First-principles data

Within HSE, Cs2WBr4F2 (space group #139) is found to have a computed band gap of 1.79 eV.
MnGaF5 (space group #15) was studied in r²SCAN+U, where its computed band gap equals 3.77 eV.
Within HSE, MgGaAlGe (space group #160) is found to have a computed band gap of 0.00 eV.
Within r²SCAN, Ag12Au3Sn (space group #123) is found to have a computed band gap of 0.00 eV.
Ba2GeF8 (space group #12) was studied in HSE, where its computed band gap equals 8.50 eV.
Zn2PdF8 (space group #12) was studied in r²SCAN, where its computed band gap equals 2.04 eV.
TiRhAs (space group #216) was studied in r²SCAN, where its computed band gap equals 1.04 eV.
Within HSE, K2NaCrH6 (space group Fm-3m) is found to have a computed band gap of 4.77 eV.